Computed values

## HI adsorbed on hydroxylated monoclinic HfO2(-111), with 2.3 terminal OH and 2.3 bridging OH per nm², coverage 0.76 per nm², intact
r2SCAN+rVV10 results
remark: at best metastable, as a reacted form is lower in r2SCAN+rVV10
net Bader charge on the adsorbate: 0.03 e
vacuum level shift on adsorption: -0.12 eV

## underdense amorphous InGaZnO4 of density 5.53 g/cm³, Zn atom (neighbours O at 1.80, 1.88 and 2.20 Å; nearest metal Zn at 2.90 Å; 2.41 Å from the defect) at an O vacancy (charge +2; the missing O was bonded to 2 Ga and 3 Zn; nearest metals Zn at 2.1 Å, Ga at 2.2 Å, Zn at 2.4 Å, Zn at 2.4 Å and Ga at 2.8 Å)
r2SCAN meta-GGA results
remark: such values missed their lab check; a learned potential made the glass; includes a lasting rearrangement of the glass
quadrupole coupling C_Q of ⁶⁷Zn: -51.5 MHz
field-gradient asymmetry η: 0.67